Calculated properties

formula	space group	case	method	remark	result
VPd7	I4/mmm, No. 139	-	WC	-	density of states within about 0.2 eV of the Fermi energy 0.936 states/eV per atom
Sc3Ag2In	P4/mmm, No. 123	-	r2SCAN	-	lowest zone-center optical phonon frequency (negative if imaginary) 74.75 cm⁻¹
BaCu2O3	Cmmm	-1% biaxial strain in the (001) plane	PBEsol+DMFT	-	max. long-lived d moment (PM state) 0.778 μ_B; largest instantaneous d-shell magnetic moment 0.916 μ_B
SrTiPb2O6	F-43m, No. 216	-	PBEsol	-	calculated Eg (direct) 1.887 eV
Co2Pd2Fe	I4mm, No. 107	-	r2SCAN+SOC	-	density of states within about 0.2 eV of the Fermi energy 0.732 states/eV per atom; highest spin moment of any atom 3.105 μ_B; largest single-atom μ_orb (magnitude) 0.080 μ_B
Ca2AsN3	Cmc21	-	HSE06	-	calculated energy gap 3.94 eV
Cd6ZnS3Te4	R3m, No. 160	-	Stillinger-Weber (force field)	-	bulk elastic modulus 49 GPa
PtAuSb2	P-3m1, No. 164	at the lattice parameters of PtAuBi2	MS2	-	density of states within about 0.2 eV of the Fermi energy 0.477 states/eV per atom; avg. Fermi velocity vF 6.197 10⁵ m/s
CdNbPt2	P4/mmm, No. 123	-	PBEsol	-	volume 16.3 A^3/atom
C4H6Se4	P21/c, No. 14	-	rVV10	-	density of states within about 0.4 eV of the Fermi energy 0.163 states/eV per atom; Poisson's ratio νH in the Hill approximation 0.314
Sr2IrPt3In4	P-4m2	-	PET-OMAD-S (machine-learned potential)	-	G_VRH 12.58 GPa; modulus of elasticity (Hill average) 36.05 GPa; second-order elastic constant C11 106.6 GPa; second-order elastic constant C12 67.07 GPa; second-order elastic constant C13 89.40 GPa; second-order elastic constant C33 132.2 GPa
Mg6Te5Se	C2/m, No. 12	-1.2% [010] uniaxial strain	PBEsol	-	reciprocal of the direction-averaged inverse hole effective mass 0.321 m₀; energy difference ΔE with respect to the unstrained lattice 0.962 meV per atom; uniaxial stress σ (positive in tension) -1.024 GPa
MoSiO2	P3m1, No. 156	external pressure of 4 GPa	r2SCAN	-	density of states within about 0.2 eV of the Fermi energy 0.289 states/eV per atom; avg. Fermi velocity vF 6.077 10⁵ m/s
CoNi5Cu4	P4/mmm, No. 123	-2.4% [100] uniaxial strain	r2SCAN	-	magnetic moment per atom 0.37 μ_B/atom
Ga7AlAs2Sb6	Pm, No. 6	+1.6% equibiaxial strain in (001)	LDA	-	energy difference ΔE with respect to the unstrained lattice 3.568 meV per atom; mean biaxial stress (tension positive) 1.357 GPa
Ge2SeTe	P21/m, No. 11	-	r2SCAN+rVV10	-	shortest Ge–neighbor distance in the first coordination shell 2.546 angstrom; largest Ge–ligand distance in the first coordination shell 3.399 angstrom
Ti3Co3NiPtAl2	Cm, No. 8	-1.2% [010] uniaxial strain	r2SCAN	-	density of states within about 0.2 eV of the Fermi energy 0.621 states/eV per atom; spin polarization near EF 7.57 %; highest spin moment of any atom 1.477 μ_B; energy difference ΔE with respect to the unstrained lattice 0.826 meV per atom; uniaxial stress σ (positive in tension) -0.705 GPa
LiAg2PCl6	R3, No. 146	-	r2SCAN	doubtful	average electron effective mass 1.89 m₀
NbMoSeTe3	P-6m2, No. 187	-	rev-vdW-DF2	-	calculated energy gap 0.00 eV
beta-gallium(II) sulfide	-	+1.5% strain along [11-20], no Poisson relaxation	r2SCAN+D3(BJ)	-	reciprocal of the direction-averaged inverse hole effective mass 0.486 m₀; energy difference ΔE with respect to the unstrained lattice 1.677 meV per atom; uniaxial stress σ (positive in tension) 1.833 GPa
β-zirconium nitride bromide	-	-	r2SCAN+D3(BJ)	-	calculated energy gap 1.74 eV
HfFeAs	P-62m	-	MS1	not the ground state; doubtful	volume 15.0 A^3/atom
Co7Sn	Fm-3m	-	r2SCAN	-	density of states within about 0.2 eV of the Fermi energy 0.655 states/eV per atom; spin polarization near EF -45.46 %; highest spin moment of any atom 1.873 μ_B
FeNiAl2	P4/mmm, No. 123	-	PBEsol	doubtful: differences from other cells or methods may come from unequal k-meshes, smearings or other settings; without LO-TO splitting	top zone-centre optical mode 393 cm⁻¹
Cu4Hg2SnGeSe8	Amm2, No. 38	+1.5% [010]/[100] shear strain	PBEsol	-	calculated energy gap 0.00 eV
InAl5P2As4	P3m1, No. 156	external pressure of 2 GPa	LDA	-	volume 21.9 A^3/atom
Ti3VC4	Cmmm, No. 65	-	OFR2	doubtful: it includes the strain energy of another functional's geometry	heat of formation -0.94 eV per atom
FeCo2Ni2Pt	Amm2, No. 38	Amm2 configuration, 71% heteroatomic pairs	r2SCAN	-	density of states within about 0.4 eV of the Fermi energy 0.671 states/eV per atom; spin polarization near EF -57.20 %; highest spin moment of any atom 3.098 μ_B; energy difference ΔE with respect to the Cm ordered configuration -10.34 meV per atom
MnLi3Zn4	P4/mmm, No. 123	-	MACE-MPA-0 (machine-learned potential)	-	heat of formation -0.11 eV per atom
Ni2Se	Cmcm, No. 63	-	r2SCAN+rVV10	-	largest Ni–ligand distance in the first coordination shell 2.513 angstrom
MgZn5S4Te2	R3, No. 146	-	GW (G0W0 from r2SCAN)	-	photon energy at which the absorption coefficient reaches 10 μm⁻¹ 4.264 eV; optical reflectance for 589 nm light 17.80 %; refractive index at a wavelength of 589 nm 2.460; extinction coefficient at 589 nm 0.000; refractive index at a wavelength of 193 nm 2.910; extinction coefficient at 193 nm 1.784
Ta5Sb	P2/m, No. 10	-	LDA	-	density of states within about 0.2 eV of the Fermi energy 0.670 states/eV per atom